| formula | symmetry | case | method | remark | highest zone-center phonon frequency [cm⁻¹] |
|---|---|---|---|---|---|
| vanadium(III) oxychloride | Pmmn | under biaxial strain of +2.25% in the (001) plane, other dimensions fixed | r2SCAN+D3(BJ) | without LO-TO splitting | 529 |
| SnHfO4 | Cmmm | uniaxially strained by +1% along [100] | DFT-PBE | without LO-TO splitting | 730 |
| InSc2N3 | Immm | under 2 GPa | PET-MAD-S 1.6 (machine-learned potential) | without LO-TO splitting | 563 |
| SnSi3C2Ge2 | P3m1 | - | PET-OMAD-S (machine-learned potential) | without LO-TO splitting | 769 |
| Al2Ti | Fm-3m | - | EAM (force field) | without LO-TO splitting | 220 |
| In2SeS | - | sheet, +4% uniaxial strain in its plane, at right angles to a shortest lattice vector, other dimensions held | DFT-PBEsol | without LO-TO splitting | 278 |
| HfMg2GeO6 | R3 | - | SevenNet-0 (machine-learned potential) | without LO-TO splitting | 668 |
| Ga6AsSb5 | Cm | - | PET-MAD-S 1.6 (machine-learned potential) | without LO-TO splitting | 238 |